First-principles data

At the DFT (PBEsol) level, cubic CdAg2Sn (F-43m) shows a density of 9.380 g/cm³, a mean distance to the nearest neighbour of 2.951 Å, a lattice constant a of 6.814 Å and a mean distance from the Ag site to its 8 nearest neighbours of 2.951 Å.

According to DFT (PBEsol), BaHfTi2O7 (Imma) (at 4 GPa) has a volume of 11.9 Å³/atom.

According to DFT (PBEsol), monoclinic TiNbMo2N4 (Cm) (at 1.5 GPa) has a longest distance from N to its first shell of neighbours of 2.273 Å and a change in volume of -0.472 %.

According to DFT (PBEsol), In5AlN6 (P31m) has an elastic constant C33 of 248.6 GPa, an elastic constant C44 of 55.11 GPa, a Poisson's ratio (Hill average) of 0.313, a Vickers hardness (empirical estimate) of 9.392 GPa, a longitudinal speed of sound in a polycrystal of 5.912 km/s and a transverse speed of sound in a polycrystal of 3.084 km/s.